Calculated properties

amorphous In-Zn-O with In:Zn = 1:5, Zn atom (bonded to 4 O at 1.92 to 2.11 Å), quenched structure 5, no defects by DFT-r2SCAN (remark: such values missed their lab check; a learned potential made the glass) => C_Q (e²qQ/h) of ⁶⁷Zn -23.5 MHz, asymmetry η_Q of the quadrupole coupling tensor 0.54
amorphous Ga-Zn-O with Ga:Zn = 1:5, Zn atom (bonded to 5 O; 3.64 Å from the defect) at an O vacancy holding one H (charge +1; as H on metal; the missing O was bonded to 4 Zn; nearest metals Zn at 1.9 Å, Zn at 2.0 Å, Zn at 2.0 Å, Zn at 2.4 Å and Zn at 3.1 Å) by HSE06 on r2SCAN geometries (remark: such values missed their lab check; a learned potential made the glass) => C_Q (e²qQ/h) of ⁶⁷Zn -13.4 MHz